First-principles data

the gas-phase dissociation Pt(CO) → Pt + CO
functional: PBE0-D3(BJ)//ωB97X-D3(BJ)
remark: not checked against measurements; includes a large, rough spin-orbit shift; a ground state's spin is unsure
bond cleavage energy at 0 K: 2.96 eV

Mo_Si defect in the terminating Si plane of the C54 TiSi2(111) surface, axis convention a < b < c
functional: BEEF-vdW on rescaled rev-vdW-DF2 geometries
remark: the same calculation in rev-vdW-DF2 missed its lab check on pure metals; the clean surface is partly reconstructed
ΔE_sub (Mo from Mo(s), Si to Si(s)): 1.72 eV
impurity segregation energy, E(this site) − E(same site type 4.4 Å deep): 0.09 eV

non-crystalline InGaZnO4 carrying 6.9 OH per nm² of surface, reacted SiMe3Cl (split into C3H9Si (on O) and Cl (on In)), coverage = 0.86/nm2
functional: r2SCAN on r2SCAN+rVV10 geometries
remark: one small patch, and a learned potential made the glass; the surface is metastable, as it has a lower form; other products may be lower
adsorbate-induced vacuum level shift relative to the adsorbate-free surface: -0.08 eV

pristine Mo(110), N atom (in C6H6N; bonded to H and C, and to 2 Mo of the surface) of the adsorbed product of the step aniline → NHPh* + H* (aniline dissociates at a bond to H), coverage = 0.89/nm2
functional: RPBE ΔSCF on r2SCAN+rVV10 geometries
remark: its lab check passed, but had no case like this; the product may have lower forms
E_B(N 1s) (E_F = 0, calibrated to one experimental line): 398.50 eV

the aqueous oxidation of the Ge-Ge bond of GeH(GeH3)F-GeH3 (a cluster model of germanium) by HO2⁻, 3 further explicit waters, etchant at 1 mol/L, multistep oxidation
functional: ωB97M-V/C-PCM//B3LYP-D4
remark: this method missed its lab check; ωB97M-V's barriers for Ge and SiGe are far above those from measured etch rates
Gibbs free energy barrier at 25 °C (largest rise from the reactants or any preceding minimum): 88.6 kJ/mol
log10 of the reaction rate per bond in 1/s from the Eyring equation at 25 °C with 1 M etchant: -2.7

C11b MoSi2 (112)[1-10] symmetric tilt GB with Ni on Si sites, 1.22 solute atoms/nm²
functional: DFT-PBEsol
remark: not checked against measurements
segregation energy relative to the equivalent site in bulk MoSi2 (negative if bound), most stable site: -1.15 eV

otherwise H-terminated Si(111), band of the rock of PH2 bonded to Si (one mode per cell) at the reacting site after the step PH3(g) → PH2* + H* (at two neighbouring top atoms (bare Si and bare Si)), simulation cell of 1.2 nm²
functional: DFT-PBEsol
remark: not checked against measurements; the product may have lower forms
IR intensity per cell with the field normal to the surface: 0.0 km/mol

amorphous Si3N4 with 4.3 NH2 and 4.3 NH per 100 Å² of surface, reaction [C7H5O2]* + Ru(tmm)(CO)3 → [C7H5O2]Ru(tmm)(CO)2* + CO (Ru(tmm)(CO)3 = tricarbonyl(trimethylenemethane)ruthenium) at a full inhibitor layer of benzoic acid (bound by PhCOOH + NH2* → C7H5O2* + NH3; 4.3 per nm²), less one molecule per cell,, 10 Pa gas pressure, 1.16 nm² cell
functional: transition-state theory on optB88-vdW//r2SCAN+rVV10
remark: not checked against measurements; its edge-sharing tetrahedra may be unusually reactive; one patch of a glass that a learned potential made; the slab has a lower form; with estimated vibrations
Arrhenius activation energy referenced to the adsorbed state at 250 °C: 1.79 eV
log10 of the rate constant from the adsorbed state in s⁻¹ at 250 °C: -3.8
base-10 logarithm of the reverse rate coefficient in s⁻¹ at 250 °C: 11.7
log10 of the reaction probability per surface collision at 250 °C: -15.2

gas-phase dissociative electron attachment e⁻ + TiF4(SMe2) → TiF3(SMe2)⁻ (as loosely held pieces) + F
functional: B2GP-PLYP-D3(BJ)//ωB97X-D3(BJ)
remark: not checked against measurements
minimum energy thermochemically required for the reaction at 0 K: 5.14 eV

bare Cu(111) surface, inhibitor layer of octylphosphonic acid (bound by OctPO3H2 → PC8H18O3* + ½ H2), supercell area of 1.48 nm²
functional: r2SCAN+rVV10
remark: this method missed its lab check on layers' densities and losses
reaction energy per newly adsorbed molecule as the surface density rises from 0 to 0.7 molecules/nm²: -1.92 eV
reaction energy per newly adsorbed molecule as the surface density rises from 0.7 to 1.3 molecules/nm²: -2.58 eV
reaction energy per newly adsorbed molecule as the surface density rises from 1.3 to 2 molecules/nm²: -1.80 eV
reaction energy per newly adsorbed molecule as the surface density rises from 2 to 2.7 molecules/nm²: -1.74 eV
reaction energy per newly adsorbed molecule as the surface density rises from 2.7 to 3.4 molecules/nm²: -2.29 eV
reaction energy per newly adsorbed molecule as the surface density rises from 3.4 to 4 molecules/nm²: -2.89 eV

cleavage of the Al–N(CH3)2 bond in adsorbed Al(N(CH3)2)F2, yielding AlF2* + N(CH3)2*, on Al/Ni-terminated NiAl(110)
functional: rev-vdW-DF2
aluminum-nitrogen distance in the activated complex (bond being broken): 3.07 angstrom
imaginary frequency of the transition state (magnitude, rigid slab): 57 cm⁻¹
q_ads(TS), net Bader charge: -0.52 e
ZPE difference between transition state and initial state: -0.06 eV

aqueous cleavage of the Si-O bond of Si(OH)-O at a corner of the cage Si4O6, whose other corners bear H (a cluster model of SiO2) by HF2⁻, explicit solvation by 3 further H2O, 1 mol dm⁻³ etchant, by an associative mechanism
functional: ωB97M-V/C-PCM//B3LYP-D4
remark: this method missed its lab check
ΔG(separated reactants → reactant complex) at 25 °C: 14.8 kJ/mol
ΔG‡(TS1) vs. separated reactants (Si–F formation, 25 °C): 34.0 kJ/mol
Gibbs free energy change for forming the intermediate adduct from the separated reactants at 25 °C: 12.9 kJ/mol
G(TS2) − G(separated reactants) for the Si–O bond-breaking step at 25 °C: 24.4 kJ/mol
G_rel of the product complex (25 °C, reference: infinitely separated reactants): -55.6 kJ/mol